DFT results

crystal, case, theory, remark, result
hydrogenated amorphous silicon carbonitride (SiCN:H) with 39% H (modelled as Si36N22C28H54), "one Xe atom, at one cell's lowest site, centred 2.79 Å from the nearest atom of the undisturbed glass, closest contact Xe to H 2.84 Å", r²SCAN+rVV10, not checked against measurements; the glass is a bond-switching model, "solution energy (from the free gas, negative if bound) -0.35 eV; zero-point correction to the solution energy 0.01 eV"
cubic GaSb, "Te at the Sb position, q = +1, n_def = 1 × 10²⁰ cm⁻³, no scattering by free carriers", HSE06 (partly with r²SCAN force constants) + T-matrix and Boltzmann transport, the same calculation in r2SCAN missed its lab check on dopants that give free carriers; the defect's scattering is probably a little low, lattice thermal conductivity at 300 K (free paths limited by boundaries to 20 nm) 4.56 W/(m K); lattice thermal conductivity at 300 K (free paths limited by boundaries to 100 nm) 10.7 W/(m K); lattice thermal conductivity at 300 K (free paths limited by boundaries to 1000 nm) 22.8 W/(m K)
amorphous In-Zn oxide (In:Zn = 1:2), "Zn atom (bonded to 4 O; 3.19 Å from the defect) at interstitial H (charge +1; as a hydroxyl; nearest metals Zn at 2.5 Å, In at 2.5 Å, In at 2.7 Å, In at 2.7 Å and In at 2.8 Å)", r2SCAN meta-GGA, "not checked against measurements; a learned potential made the glass; without the cell's charged background, about 0.2 eV higher per unit of positive charge; with the core hole its sign may differ", initial-state Zn 1s binding-energy shift (relative to its element's mean in the defect-free film) 0.42 eV; initial-state Zn 1s binding-energy shift (relative to the same atom without the defect) 0.15 eV
decomposition of chemisorbed or physisorbed CH3CH2CH3 to surface-bound CH3CH2CH2 and H on Co/Si-terminated CoSi(100), -, optB88-vdW//rev-vdW-DF2, not checked against measurements, reaction energy (each species adsorbed separately) 0.19 eV
surface reaction Ta(NH2)F2(ads) → Ta(HF)(NH)F(ads) on N-terminated ε-TaN(10-11), -, r²SCAN+rVV10//rev-vdW-DF2, this method puts whole depositions too far uphill, reaction energy (each species adsorbed separately) 1.78 eV
amorphous In-Ga oxide (In:Ga = 1:1), "In atom (bonded to 6 O at 2.08 to 2.23 Å), defect-free, quenched sample 1", LAK on r²SCAN geometries, "such values missed their lab check, which had only other elements; a learned potential made the glass", quadrupole coupling C_Q of ¹¹⁵In -107 MHz
O vacancy with added H near the amorphous Al2O3/amorphous InGaZn4O7 interface, 0.7 Å into the a-Al2O3 from interface 1, HSE06 hybrid DFT, one site in one model; the passivant doesn't stay bonded at the defect; its depth differs with its charge, "net spin moment (charge state +3) 0.00 μB; length of the H atom's shortest bond, to O (charge state +3) 0.977 Å; intrinsic atomic orbital (IAO) charge of the H atom (charge state +3) 0.41 e"
monoclinic HfO2(010) between Mo(110) electrodes, Hf atom (bonded to 5 O at 2.00 to 2.46 Å and 1 Mo at 3.46 Å; 2.5 Å into the monoclinic HfO2(010) from the electrode's outer plane) in a stack, PBEsol ΔSCF on r²SCAN geometries, "atoms' shifts narrowly missed their lab check; one small model of the interface; a final state screened by an electron from the metal, up to 1 eV under the poorly screened one; the oxide's binding energies are probably too high", "difference of the Hf 4f binding energy from that of gaseous HfF4 (the solid's counted from the Fermi level, and the gas's from the vacuum level) -9.32 eV"